Computed values

DFT (r2SCAN) run on Hf2N (hafnium nitride) (space group P4_2/mnm, tetragonal), P = 8 GPa finished: mean density of states in a window of roughly ±0.2 eV centred on EF = 0.385 states/eV per atom
DFT-PBE run on GeSi3C6 (space group Cm) finished: mean density of states in a window of roughly ±0.2 eV centred on EF = 0.163 states/eV per atom
LDA (VWN) run on TiVS4 (titanium vanadium sulfide) (space group P-3m1, trigonal) finished: mean density of states in a window of roughly ±0.2 eV centred on EF = 0.564 states/eV per atom, spin polarisation near the Fermi level = 3.45 %, maximum site-projected spin moment = 0.230 μ_B
DFT-PBEsol run on La2Ni2Ga3Al intermetallic (space group Amm2, orthorhombic), (010) plane strained biaxially by -3% finished: mean density of states in a window of roughly ±0.2 eV centred on EF = 0.705 states/eV per atom, energy difference ΔE with respect to the unstrained lattice = 23.79 meV atom⁻¹, mean in-plane normal stress in the tension-positive convention = -6.681 GPa
DFT (LDA) run on TiNbCl6 (titanium niobium chloride) (space group Fm-3m, cubic), P = 1 GPa finished: mean density of states in a window of roughly ±0.2 eV centred on EF = 0.541 states/eV per atom
DFT (LDA) run on ilmenite-type SnMnO3 (space group R-3) (remark: not the ground state; doubtful) finished: mean density of states in a window of roughly ±0.2 eV centred on EF = 0.056 states/eV per atom, spin polarisation near the Fermi level = 82.15 %
DFT (r2SCAN) run on MnFe4Co3 intermetallic (space group Pm, monoclinic) finished: mean density of states in a window of roughly ±0.2 eV centred on EF = 0.396 states/eV per atom, spin polarisation near the Fermi level = -26.68 %, maximum site-projected spin moment = 3.073 μ_B
DFT (LDA) run on Ti2ZrMoC4 (titanium zirconium molybdenum carbide) (space group C2/m, monoclinic) finished: mean density of states in a window of roughly ±0.2 eV centred on EF = 0.348 states/eV per atom
SCAN run on KLaZrNbO6 (space group F-43m, cubic), P = 10 GPa finished: mean density of states in a window of roughly ±0.2 eV centred on EF = 0.229 states/eV per atom
DFT-PBEsol run on rutile VO2, +2% uniaxial deformation along [100], cell otherwise fixed finished: mean density of states in a window of roughly ±0.2 eV centred on EF = 0.519 states/eV per atom, spin polarisation near the Fermi level = 84.27 %, maximum site-projected spin moment = 0.808 μ_B, energy difference ΔE with respect to the unstrained lattice = 3.814 meV atom⁻¹, σ (uniaxial, tension positive) = 6.392 GPa
DFT-PBEsol run on Co2InSb (space group P21) (remark: doubtful) finished: mean density of states in a window of roughly ±0.2 eV centred on EF = 0.999 states/eV per atom
DFT (r2SCAN) run on Ba2FeTaO6 (barium iron tantalum oxide) (space group P4/mmm, tetragonal) finished: mean density of states in a window of roughly ±0.2 eV centred on EF = 0.142 states/eV per atom, spin polarisation near the Fermi level = -67.37 %, maximum site-projected spin moment = 3.963 μ_B
SCAN run on MgW intermetallic (space group Cmmm, orthorhombic), (001) plane strained biaxially by -0.75% finished: mean density of states in a window of roughly ±0.2 eV centred on EF = 0.519 states/eV per atom, average Fermi velocity = 5.469 10⁵ m/s, energy difference ΔE with respect to the unstrained lattice = 2.567 meV atom⁻¹, mean in-plane normal stress in the tension-positive convention = -3.330 GPa
RPBE run on SrHfRu4Si4 (strontium hafnium ruthenium silicide) (space group C2/m, monoclinic), (010) plane strained biaxially by +0.8% finished: mean density of states in a window of roughly ±0.2 eV centred on EF = 0.493 states/eV per atom
DFT-PBEsol run on Pd4Se (palladium selenide) (space group P-42_1c, tetragonal), ε_[001] = +1%, uniaxial finished: mean density of states in a window of roughly ±0.2 eV centred on EF = 0.458 states/eV per atom, energy difference ΔE with respect to the unstrained lattice = 0.326 meV atom⁻¹, σ (uniaxial, tension positive) = 0.780 GPa
SCAN run on InSbTe3 (space group Immm) (remark: doubtful) finished: mean density of states in a window of roughly ±0.2 eV centred on EF = 0.371 states/eV per atom
DFT-PBEsol run on KTiPBr2 (space group P-6m2), on the lattice of KHfPBr2 finished: mean density of states in a window of roughly ±0.2 eV centred on EF = 0.279 states/eV per atom, G_Hill = 8.53 GPa, Hill Young's modulus EH = 23.11 GPa, single-crystal elastic constant C11 = 36.14 GPa, single-crystal elastic constant C12 = 31.83 GPa, single-crystal elastic constant C13 = 10.83 GPa
rev-vdW-DF2 run on GeInSbSe4 (space group I-4m2), on the lattice of GeBiSbSe4 (remark: doubtful) finished: mean density of states in a window of roughly ±0.2 eV centred on EF = 0.193 states/eV per atom
DFT (r2SCAN) run on NbRhCoAg (space group Pmmm) finished: mean density of states in a window of roughly ±0.2 eV centred on EF = 0.234 states/eV per atom, average Fermi velocity = 3.984 10⁵ m/s
DFT-PBE run on Si2Ge2C (space group Cm, monoclinic) (remark: doubtful) finished: mean density of states in a window of roughly ±0.2 eV centred on EF = 0.072 states/eV per atom
DFT (r2SCAN) run on Mn2CoAuGe2 (manganese cobalt gold germanide) (space group P-6m2, hexagonal) (remark: not the ground state) finished: mean density of states in a window of roughly ±0.2 eV centred on EF = 0.527 states/eV per atom, spin polarisation near the Fermi level = -30.78 %, maximum site-projected spin moment = 3.699 μ_B
DFT (r2SCAN) run on Mo2N (molybdenum nitride) (space group R-3m, rhombohedral) finished: mean density of states in a window of roughly ±0.2 eV centred on EF = 0.531 states/eV per atom, average Fermi velocity = 4.211 10⁵ m/s
PW91 run on Ti2ZrMoSi4 (titanium zirconium molybdenum silicide) (space group Pm, monoclinic), -3% uniaxial deformation along [001], cell otherwise fixed finished: mean density of states in a window of roughly ±0.2 eV centred on EF = 0.557 states/eV per atom
DFT-PBE run on LaNiHgSi (lanthanum nickel mercury silicide) (space group Cmmm, orthorhombic), (001) plane strained biaxially by +2% finished: mean density of states in a window of roughly ±0.2 eV centred on EF = 0.704 states/eV per atom, energy difference ΔE with respect to the unstrained lattice = 7.254 meV atom⁻¹, mean in-plane normal stress in the tension-positive convention = 2.674 GPa